SOGGA gives Ge_{Ga} in Pt2AgGa (P4/mmm) (1 of 8 replaced) (remark: doubtful: it includes the strain energy of another functional's geometry) a substitutional energy of 0.74 eV.
MACE-MPA-0 (machine-learned potential) predicts that Pt substituting for Ga in Ga2Se2Te (I41md) (1 in 16) has a substitutional energy of 1.86 eV.